DFT results

## Immm Sr2PdO3(001) on Pnma La2TiO5(001)
r2SCAN+rVV10 results
work of interfacial separation: 1.65 J/m²
shortest film–substrate distance: 1.99 Å
dipole-induced potential shift at the interface: -0.774 eV

## cubic TbMg(110)/orthorhombic CsPbBr₃(010) junction, coincidence cell 2
r2SCAN+rVV10 results
shortest film–substrate distance: 2.68 Å
dipole-induced potential shift at the interface: -1.17 eV